## OH-terminated amorphous HfO₂ (6.7 OH nm⁻²), reaction O-H* + InCp → O-In* + CpH (InCp = (cyclopentadienyl)indium), 1.19 nm² cell
ωB97M-V//r²SCAN+rVV10 results
remark: r2SCAN+rVV10 missed its lab check on barriers; one patch of a glass that a learned potential made
activation barrier relative to the adsorbed state: 1.12 eV
apparent activation energy relative to the separated reactants: 0.16 eV